Computed values

Compound & System & Theory & Remark & Result \\
\hline
Cl_O in a-InGaZnO$_4$ & at an O site originally bonded to Ga at 1.93 Å, Zn at 1.95 Å, Ga at 1.97 Å, Fermi level at the conduction band minimum, against ½Cl2 and ½O2 & DFT (r2SCAN) & a learned potential made the glass; not checked against measurements; one site in one model; includes a lasting rearrangement of the glass & formation energy at charge -1 2.96 eV \\
Mo(CO)2 adsorbed on Mo(110) & - & rev-vdW-DF2 & this method missed its lab check & formation energy w.r.t. Mo(s) + CH$_4$(g) + H$_2$O(g) + H$_2$(g) 1.98 eV \\